At the r2SCAN meta-GGA level, RuNiTi₂ (P4/mmm, no. 123) shows a λ_dip (reflectance) of 660 nm and a reflectance at the dip of 46 %.
At the r2SCAN+rVV10 level, La₆P₂NS₃ (C2/m, no. 12) shows a λ_dip (reflectance) of 690 nm and a reflectance at the dip of 4 %.
According to r2SCAN meta-GGA, InMnTiHf (P4mm, no. 99) has a λ_dip (reflectance) of 420 nm and a reflectance at the dip of 47 %.
According to r2SCAN meta-GGA, SrSbS₃ (Pnma, no. 62) has a λ_dip (reflectance) of 500 nm and a reflectance at the dip of 25 %.
According to r2SCAN meta-GGA, Sn₇Ga₂Ba₃ (P2/m, no. 10) has a λ_dip (reflectance) of 450 nm and a reflectance at the dip of 56 %.
At the r2SCAN meta-GGA level, Sn (Fm3̄m, no. 225) shows a λ_dip (reflectance) of 690 nm and a reflectance at the dip of 74 %.
At the r2SCAN meta-GGA level, Ga₅IrCa (P4/mmm, no. 123) shows a λ_dip (reflectance) of 480 nm and a reflectance at the dip of 53 %.
According to r2SCAN meta-GGA, GaCuSr₂ (P2₁/m, no. 11) has a λ_dip (reflectance) of 490 nm and a reflectance at the dip of 37 %.
According to r2SCAN meta-GGA, Y3AgAl8 (R3m) has a λ_dip (reflectance) of 410 nm and a reflectance at the dip of 57 %.
According to r2SCAN meta-GGA, AlScY₂ (P4/mmm, no. 123) has a λ_dip (reflectance) of 400 nm and a reflectance at the dip of 34 %.
According to r2SCAN+rVV10, BiInZn (F4̄3m, no. 216) has a λ_dip (reflectance) of 420 nm and a reflectance at the dip of 61 %.
At the r2SCAN meta-GGA level, GaPt₂Mg₃Ca₂ (Cm, no. 8) shows a λ_dip (reflectance) of 410 nm and a reflectance at the dip of 46 %.
At the r2SCAN meta-GGA level, ZnMn₂Cr (Fm3̄m, no. 225) shows a λ_dip (reflectance) of 620 nm and a reflectance at the dip of 29 %.
At the r2SCAN+U level, W₃InO₉ (P6mm, no. 183) shows a λ_dip (reflectance) of 690 nm and a reflectance at the dip of 8 %.
According to r2SCAN meta-GGA, Zn₃Au₂NiHf₃ (P6̄2m, no. 189) has a λ_dip (reflectance) of 520 nm and a reflectance at the dip of 53 %.
At the r2SCAN meta-GGA level, In₃AuSr₃Ge₂ (P6̄2m, no. 189) shows a λ_dip (reflectance) of 420 nm and a reflectance at the dip of 54 %.